| Crystal | Symmetry | Method | Modulus of elasticity in shear [GPa] | Modulus of elasticity [GPa] |
|---|---|---|---|---|
| monoclinic Ta2FeMnBiSr3O12 | #9 | DFT (r2SCAN) | 62 | 159 |
| orthorhombic Ti9Li8C79 | #65 | DFT (r2SCAN) | 101 | 242 |
| tetragonal Pt2CoMg | #123 | DFT-PBEsol | 89 | 229 |
| rhombohedral Al2Be15Fe2 | #166 | DFT (r2SCAN) | 136 | 311 |